Task: estimate the PBE result for MoK3Cl6 (P2_1/c, No. 14).
Answer: computed lowest direct bandgap 1.85 eV

Task: estimate the r²SCAN+U result for TcV3Lu4O14 (R-3m, No. 166).
Answer: magnetic moment 0.27 μB/atom

Task: estimate the r²SCAN+U result for FeSbO4 (I4_1md, No. 109).
Answer: crystallographic density Dx 6.03 g cm⁻³ and energy relative to the most stable decomposition products -80 meV per atom
As measured, FeSbO4 (rutile, P42/mnm) has a density of 6 g/cm³ (powder).

Task: estimate the r²SCAN result for Li4SnO4 (C2/m).
Answer: computed band-gap energy 3.47 eV

Task: estimate the r²SCAN result for Zn2CoZr3 (P4/mmm, No. 123).
Answer: crystallographic density Dx 7.22 g cm⁻³, energy relative to the most stable decomposition products 13 meV per atom, cohesive energy 4.43 eV/atom and DOS at the Fermi level 0.46 per eV per atom

Task: estimate the PBE result for SmKP2S6 (P2_1, No. 4).
Answer: crystallographic density Dx 2.89 g cm⁻³ and energy relative to the most stable decomposition products -19 meV per atom

Task: estimate the r²SCAN, from the elastic constants result for Eu2CuZnSn2 (P3m1).
Answer: longitudinal sound velocity vl (polycrystalline average) 3.42 km/s, polycrystalline transverse sound velocity 2.04 km/s and elastic Debye temperature 224 K

Task: estimate the r²SCAN result for 413 MAX phase Ti4AlN3.
Answer: crystallographic density Dx 4.81 g cm⁻³, energy relative to the most stable decomposition products -24 meV per atom, cohesive energy 6.23 eV/atom and DOS at the Fermi level 0.15 per eV per atom
In the lab, Ti4AlN3 (P63/mmc) shows a density of 4.6 g/cm³ (polycrystal, less than 1 vol% TiN).

Task: estimate the r²SCAN result for ZnCrSe2 (I-42d).
Answer: largest site-resolved magnetic moment 3.51 Bohr magnetons, Js 0.50 T, absolute spin polarisation at the Fermi level 100 % and E(lowest non-FM order) − E(FM) 25 meV per magnetic atom

Q: What does HSE06 give for WN2 (Pmmn)?
A: The computed band-gap energy is 1.05 eV.

Q: What does r²SCAN give for Ba4Cd3O4S3 (P63mc)?
A: The formation enthalpy is -2.00 eV/atom.

Q: What does HSE06 give for BeAlBO4 (Pc)?
A: The computed lowest direct bandgap is 8.06 eV, the crystallographic density Dx is 3.08 g cm⁻³ and the energy relative to the most stable decomposition products is 49 meV per atom.